Crystal & Space group & Method & Largest magnitude of the magnetisation integrated over one Cu-centred atomic sphere [μB] & Largest magnitude of the magnetisation integrated over one S-centred atomic sphere [μB] \\
\hline
Sr2CuTeS5 & Cmc2_1 & HSE06 & 0.38 & 0.12 \\